First-principles data

Calculations on the (11-20) facet of TaMoCN in P3m1 (film thickness 8.8 Å) with PBE yield a calculated bandgap energy of 0.0 eV.

With PET-OMat-S (machine-learned potential), we obtain for neutral interstitial Se in ordered PtS0.4Se1.6 in P-3m1 (supercell size: 45 atoms, reference: pure elements) (remark: doubtful: it includes the strain energy of another functional's geometry) a formation energy E_f of 3.2 eV.

Calculations on Li2TaNbO6 in R3 with HSE06@PBE yield a calculated bandgap energy of 5.5 eV.

Calculations on a neutral N vacancy in Ti2NO in R-3m (supercell size: 28 atoms, reference: pure elements) with PET-OMAD-S (machine-learned potential) yield a formation energy E_f of 3.3 eV.

With PBEsol, we obtain for ordered PbSe0.8Te0.2 in R-3m a B0 of 52 GPa.

Calculations on the (001) surface of ε-FeSi in P213 (8.8 Å film) with LDA (remark: doubtful) yield a work function Φ of 4.9 eV.

With PBEsol, we obtain for InGaSeTe in C2 a hole conductivity effective mass (directional harmonic mean) of 0.436 mₑ.

With HSE06@PBE, we obtain for a neutral O vacancy (next to 2 Hf and 1 Sn) in HfSnO4 in Cmmm (24-atom host supercell) a calculated largest spacing between adjacent energy levels near the Fermi level of 3.264 eV and a calculated electronic gap between occupied and empty levels of 3.264 eV.

Calculations on H4CdZnO4 in P2/m with rev-vdW-DF2 yield a volume per atom of 9 A^3/atom.

Calculations on the (11-20) facet of CdSnAs2 in R-3m (film thickness 4.0 Å) with LDA yield an E_vac − E_VBM of 5.1 eV.

Calculations on the (1 1 0) facet of rock-salt MgO (film thickness 10.5 Å) with HSE06@PBE yield a conduction band minimum below the vacuum level of 2.4 eV. In experiments on MgO (rocksalt, Fm-3m), the electron affinity is 0.85 eV (300 K).

Calculations on a sheet of TaMoSe4 in Pmmn (2 layers) with LDA yield a mean density of states in a window of roughly ±0.2 eV centred on EF of 0.589 states/eV per atom.